[PBEsol on HSE06 geometries] ferroelectric orthorhombic HfO2, Ta on the Hf site complexed with Y on the Hf site, charge +1, spin 1/2, about C1 symmetry, nucleus: Hf with 7 O at 2.08 to 2.25 Å, 2.11 Å from the atom with the most spin (remark: the electron may be partly the host's own; the isotropic part lacks core polarization): A_iso(¹⁷⁷Hf) = -14.0 MHz, dipolar ¹⁷⁷Hf hyperfine coupling constant T (A∥ = a_iso + 2T) = -0.40 MHz
[r2SCAN+rVV10] a shorted capacitor of wurtzite AlN (0001) between Ru(0001) electrodes, 8 cation planes thick, hcp Ru strained to fit the film, abrupt single-domain model, with 1 N added for each outermost cation at its top interface (remark: not checked against measurements; such voltages were far off in lab checks, mostly with the wrong sign): (φ_n^top − φ_n^bottom)/e at zero displacement field = 0.10 V
[rev-vdW-DF2] OH-terminated α-cristobalite SiO2(101) with 4.9 single Si-OH groups per nm², band of the bend of OH bonded to Si (the lower in wavenumber of 2 such; 3 modes per cell) at the reacting site after the step In-O-H* + HfCl4 → In-O-HfCl3* + HCl (earlier: InMe3 binds at O-H and loses Me as CH4, then H2O replaces the grafted group's Me with OH, releasing CH4 (twice)), simulation cell of 1.6 nm² (remark: not checked against measurements; the product may have lower forms): per-cell infrared absorption intensity for light polarized normal to the surface = 220 km/mol
[ωB97M-V//r2SCAN+rVV10] clean GaSb(110) surface, reaction Ga(CH3)3(g) → Ga(CH3)2* + CH3* (dissociative adsorption; Ga(CH3)2 goes to the Sb atom and CH3 to the Ga atom) at two bonded surface atoms (bare Ga and bare Sb), surface supercell of 1.58 nm² (remark: not checked against measurements): adsorption energy of the reactant before it reacts (negative values mean binding) = -0.85 eV, ΔE_rxn from the separated reactants to the product = -1.34 eV
[HSE] O vacancy near the SiO2/Al0.25Ga0.75N interface, polar faces of Al0.25Ga0.75N, 5.8 Å into amorphous SiO2 from interface 2 (N face, (000-1), of Al0.25Ga0.75N), site bonded to 2 Si (remark: one site in one model): net spin magnetic moment in charge state 0 = 0.00 μB, d(Si–Si), shortest across the vacancy in the 0 charge state = 2.45 angstrom
[PBEsol on HSE06 geometries] BN (F-43m), Ni on B's site, charge -1, spin 1, about Cs symmetry, nucleus: N with 3 B at 1.49 to 1.51 Å and 1 Ni at 1.81 Å, 1.81 Å from the atom with the most spin: isotropic hyperfine parameter A_iso of ¹⁴N = 3.26 MHz, dipolar hyperfine coupling T of ¹⁴N (A∥ = A_iso + 2T) = 3.72 MHz, ¹⁴N quadrupole coupling constant e²qQ/h = -1.27 MHz, net spin within the atom's Voronoi cell = 0.131 electrons
[r2SCAN on HSE06 geometries] zinc-blende InP (F-43m), As on In's site, charge +1, spin 1/2, about Td symmetry, nucleus: In with 4 P at 2.55 to 2.56 Å, 6.47 Å from the atom with the most spin, mean of 12 alike (remark: the isotropic part lacks core polarization; in a test radical the isotropic part was over 25% off the all-electron value): isotropic part of the ¹¹⁵In hyperfine interaction = -3.02 MHz, ¹¹⁵In dipolar hyperfine coupling T (A∥ = A_iso + 2T) = -0.19 MHz
[r2SCAN+rVV10] OH-terminated amorphous Al2O3 (7.2 OH nm⁻²), band of the Al-O stretch of OH bonded to Al (mixed with the motion of the slab's own bonds; bend of OH bonded to Al; the lower in wavenumber of 2 such; one mode per cell) at the reacting site before the step O-H* + HfCl4 → O-HfCl3* + HCl, simulation cell of 1.1 nm² (remark: not checked against measurements; one small patch, and a learned potential made the glass; other bonds also changed, which the equation doesn't show; less sure, as it couples to atoms that were held): per-cell infrared absorption intensity for light polarized normal to the surface = 6.9 km/mol
[BEEF-vdW on rescaled rev-vdW-DF2 geometries] one hafnium atom incorporated on the scandium sublattice in the outermost plane of the scandium-terminated (010) face of ScSi, axes c < a < b (remark: the same calculation in rev-vdW-DF2 missed its lab check on pure metals; run without spin, though it may be magnetic; reference state: run without spin, though it may be magnetic): energy of the impurity at this site relative to the same kind of site 4.8 Å deep (negative means more stable here) = 0.78 eV
[DD-RSH-CAM] α-As2Te3 (C2/m), Nb on the As site, at the 4i position with 6 Te nearest neighbours at 2.87 Å on average (remark: not converged with the cell's size; spin-orbit coupling matters here, and is left out; less sure for a partly filled d or f shell; a charge may not be stable; this method missed its lab check): trap level E_t − E_v (+1/-2) = 0.51 eV, trap depth E_c − E_t (+1/-2) = 0.10 eV
[HSE06 on r2SCAN geometries] amorphous mixed oxide of indium, gallium and zinc in the atomic proportions 2:1:3, O atom (bonded to 2 In and 2 Zn; 3.30 Å from the defect) at interstitial H (charge +1; as a hydroxyl; nearest metals Ga at 2.5 Å, In at 2.5 Å, Ga at 2.8 Å, Zn at 2.9 Å and In at 2.9 Å) (remark: such values missed their lab check; a learned potential made the glass): C_Q(¹⁷O) = -2.87 MHz
[HSE06 at r2SCAN's lattice] cubic Y2O3, Al on the Y site complexed with Zr on the Y site, charge +2, C1 symmetry, local vibrational mode: the only one found about its light atoms, mainly a stretch of O-Al (remark: its lab check passed, but had no case like this; may lie within the host's longitudinal optical band): ν_harm = 624 cm-1
[ωB97X-D3(BJ)] product complex of V(N(CH3)2)4 + N2H4 → V(N(CH3)2)3(NH2NH) + HN(CH3)2 (gas-phase protolysis), multiplicity: doublet: hydrogen–nitrogen distance for the bond that the reaction forms = 1.02 angstrom, MBO(H–N) for the bond formed during the reaction = 0.95
[transition-state theory on RPBE//r2SCAN+rVV10] bare GaAs(110), etch step *Ga + *AsH2 + HBr(g) → *Ga-Br + AsH3(g) (HBr turning AsH2 into AsH3; once the site has reacted with 2 HBr), 1.35 nm² cell (remark: not checked against measurements; the barrier may be largely the molecule's release from another site): log10 of the reaction rate per free site in s⁻¹ from the gas phase at 1 Torr and 250 °C = -0.2, log10 of the reaction rate per free site in s⁻¹ from the gas phase at 1 Torr and 600 °C = 0.9
[HSE] bixbyite In2O3 (Ia-3), Hf on In's site next to interstitial F, charge +1, spin 1/2, on the In site with 6 O at a mean 2.19 Å, about C1 symmetry, nucleus: O with 1 Hf at 2.15 Å and 3 In at 2.19 to 2.22 Å, 2.58 Å from the atom with the most spin (remark: a lower, rearranged state exists): a_iso(¹⁷O) = -6.68 MHz, anisotropic part b of the ¹⁷O hyperfine interaction (A∥ = a_iso + 2b) = -7.19 MHz, electric quadrupole interaction constant eQV_zz/h of O-17 = -1.15 MHz, EFG asymmetry (V_xx − V_yy)/V_zz = 0.81, net spin within the atom's Voronoi cell = 0.037 electrons, site-projected net spin of s character (PAW sphere) = 0.001 electrons
[RPBE//rev-vdW-DF2] reaction IrCp(CO)2* → Ir(cyclo[CCHCHCHCH])(CO)2* + H* on Ir(111) precovered with 1.2 (Cp) per nm², A = 1.61 nm²: E_a,app (from the gas-phase reactant) = -0.36 eV, transition-state destabilization relative to the clean surface, both energies referenced to the gas (positive = less stable) = 0.32 eV
[HSE06 on r2SCAN geometries] amorphous In-Ga-Zn oxide (In:Ga:Zn = 1:3:2), Zn atom (bonded to 4 O; 2.67 Å from the defect) at interstitial H (charge -1; as H on metal; nearest metals Zn at 1.6 Å, Ga at 1.9 Å, Ga at 2.7 Å, Zn at 2.7 Å and Zn at 3.6 Å) (remark: such values missed their lab check; a learned potential made the glass; usually not the lowest form at this charge; the sign means little, as η is near 1): ⁶⁷Zn NQCC (C_Q) = -18.0 MHz
[ωB97X-D3(BJ)] gas-phase conversion of Ga(CH3)2Cl to Ga(CH3)Cl2 via protonolysis by HCl with release of CH4: 298 K reaction entropy at 1 bar = -7.3 J/(mol K), zero-point vibrational energy contribution to the heat of reaction = 9.4 kJ/mol
[r²SCAN] B_Si + H near the HfO2/Si(001) interface, interface 1 (HfO2 on the upper Si(001) face), 3.1 Å into the Si (remark: one site in one model; the passivant doesn't stay bonded at the defect; its depth differs with its charge; not checked against measurements): energy of passivation with H2 molecules as the source or sink of atoms (E_F midway between the Si VBM and CBM, negative if exothermic) = 0.23 eV
[r2SCAN+rVV10] Mo(110) with 0.9 Cl per nm² on its terrace, etch step *MoOCl + *Cl → MoOCl2(g) (the Mo is an adatom, and takes Cl from the terrace), 1.12 nm² cell (remark: the open-shell product is less sure): ΔZPE of reaction with the products at infinite separation = -0.04 eV
[all-electron r2SCAN ΔSCF on r2SCAN+rVV10 geometries] gaseous tetrachlorooxomolybdenum (MoOCl4), Cl atom (bonded to Mo; one of 4 alike), isolated gas-phase molecule (remark: its lab check passed, but lacked some of these elements): ΔBE(Cl 2p3/2) vs. Cl bonded to H in HCl(g) = -1.58 eV
[DD-r2SCAN] diamond-cubic Ge (Fd-3m), C on Ge's site next to C on Ge's site, net spin 1 μB at charge -1 and 0 μB at charge -2 (remark: the spin is unsure; the pair isn't bound at some charges; such values missed their lab check): emission FWHM at 0 K for hole capture in charge state -2 = 0.11 eV
[r2SCAN-D4/SMD//B3LYP-D4] aqueous cleavage of the Zn-O bond of Zn(OH)(H2O)2-OZn(OH)(H2O)2 (a cluster model of an oxide of In, Ga, Zn or Sn, such as IGZO or ITO) by water (helped by NH3), 1 M etchant, +3 explicit H2O, hydrolytic cleavage (remark: this method missed its lab check; the metal has fewer neighbors than in many solids, so may react far more easily than its film; the metal may hold too few waters; ωB97M-V's barriers on metals are below measured ones; forms with a further bridge, which can be much lower, were left out): ΔG‡(25 °C, largest rise from reactants or any earlier minimum, incl. off-path) = 55.0 kJ/mol, per-bond log10 TST rate (rate in s⁻¹) for 1 M etchant at T = 25 °C = 3.2
[PBEsol ΔSCF on HSE06 geometries] amorphous HfO2 on amorphous In3GaZn2O8, O atom (bonded to 1 H at 1.05 Å, 1 Ga at 1.87 Å and 1 In at 2.14 Å; bonded to the added H; 5.9 Å into the amorphous In3GaZn2O8 from the interface) at interstitial H (charge +1; 6.2 Å into the amorphous In3GaZn2O8 from the interface) in a stack (remark: atoms' shifts narrowly missed their lab check; one small model of the interface): O 1s core-level shift with respect to the mean binding energy in the interior of a-In3GaZn2O8 without the defect = 1.19 eV, initial-state contribution to the O 1s core-level shift relative to the mean line position inside defect-free amorphous In3GaZn2O8 = 0.69 eV, final-state shift ΔE_FS(O 1s) vs. the mean line inside a-In3GaZn2O8 without the defect = 0.50 eV
[r2SCAN on r2SCAN+rVV10 geometries] Zn2SiO4 (amorphous), reaction Zn-O + H2 → Zn-H + H-O of one molecule with one Zn-O bond, one typical site with d(Zn–O) = 1.94 Å, CN(attacked Zn) = 4 O, CN(leaving O) = 1 Si + 2 Zn, angles at O = 101° and 134° to this bond (remark: barely checked against measurements; a learned potential made the glass; other bonds change too; probably about 0.2 eV too low, to judge by coupled cluster on molecules; the search is unsure in glasses with a metal; reducing the cations instead may be far more favourable): reaction barrier measured from the free molecule and the empty glass = 1.86 eV, reaction barrier measured from the molecule's most stable state beside the bond = 1.34 eV
[RPBE on r2SCAN geometries] bare Si(100), with buckled dimers (p(2×2)), one impact of a neutral 25 eV Kr atom, incident along the normal, aimed at a point 0.1 Å from the highest Si atom, on a line that passes 0.10 Å from Si at the top and 1.82 Å from Si 1.4 Å below the top, slab at 0 K, at the moment of the greatest force on the projectile (remark: not checked against measurements; one trajectory, not a mean): relative potential energy (reference: substrate at rest, projectile far from the surface) = 6.43 eV
[r2SCAN+rVV10//rev-vdW-DF2] decomposition of surface-bound SiBrN(CH3)2 to surface-bound N(CH3)2 and SiBr on silicon-terminated Mo5Si3(110) (remark: the same calculation in rev-vdW-DF2 missed its lab check): intrinsic activation energy of the surface step, from the adsorbed reactant = 0.99 eV
[r2SCAN+rVV10] shorted metal-ferroelectric-metal structure of Pca2_1 ZrO2(001) with Ti-terminated TiN(111) as top and bottom electrodes, 8 cation planes thick, rock-salt TiN strained to fit the film, abrupt single-domain model, polarization counted from cubic fluorite, with 1/2 O added and 1/2 H added for each outermost cation at its top interface, polarized away from the top interface (remark: not checked against measurements): out-of-plane strain at the film centre with respect to bulk constrained to the same in-plane lattice = 0.2 %, mean out-of-plane polar cation–anion off-centring in the bulk material = 0.29 angstrom
[DD-PBE0 on HSE06 geometries] zircon-type ZrSiO4, F on the O site, charge 0, spin 1/2, about Cs symmetry, nucleus: O with 1 Si at 1.62 Å and 2 Zr at 2.12 to 2.19 Å, 2.12 Å from the atom with the most spin (remark: this charge is never the stable one): a_iso(¹⁷O) = 4.53 MHz, anisotropic part b of the ¹⁷O hyperfine interaction (A∥ = a_iso + 2b) = -1.69 MHz, electric quadrupole interaction constant eQV_zz/h of O-17 = -2.44 MHz, net spin within the atom's Voronoi cell = 0.035 electrons
[LAK on r2SCAN geometries] amorphous mixed oxide of indium, gallium and zinc in the atomic proportions 1:4:1, Ga atom (bonded to 4 O; 3.63 Å from the defect) at an O vacancy holding one H (charge +1; as H on metal; the missing O was bonded to 1 In, 1 Ga and 2 Zn; nearest metals Zn at 1.9 Å, Zn at 1.9 Å, In at 2.2 Å, Ga at 2.5 Å and Ga at 3.6 Å) (remark: such values missed their lab check; a learned potential made the glass): ⁷¹Ga quadrupole coupling C_Q (eQV_zz/h) = 28.5 MHz
[ωB97X-D3(BJ)] the gas-phase protolysis WOCl4 + CH3CH(CH3)OH → WO(CH3CH(CH3)O)Cl3 + HCl: 298 K reaction entropy at 1 bar = -25.5 J/(mol K), zero-point vibrational energy contribution to the heat of reaction = -9.9 kJ/mol
[r2SCAN-D4/SMD//B3LYP-D4 with 12 explicit outer waters] conversion of aqueous [Co(CH2N5)(H2O)5]²⁺ to [Co(CH2N5)(CH3N5)(OH)(H2O)3]⁺ by uptake of CH2N5⁻ and loss of H2O, ligand, in any protonation state: 5-aminotetrazolate (remark: the same calculation in ωB97M-V/SMD missed its lab check; the method's mean absolute error on like measurements is 2.9 log units; a ligand is largely a radical, so the oxidation state is only formal): log stability constant (log₁₀ K) at 25 °C = 16.0